First-principles data

| compound | space group | method | CBM effective mass [m0] |
|---|---|---|---|
| NpO(SO4) | #15 | r2SCAN meta-GGA | 2.70 |